Computed values

Formula & Space group & Functional & Bulk modulus [GPa] \\
\hline
MgSe3Zn2 & Imm2, orthorhombic & PET-OMAD-S (machine-learned potential) & 56 \\
CdHg2In3Sb3Te3 & Cm, monoclinic & DFT (PBEsol) & 42 \\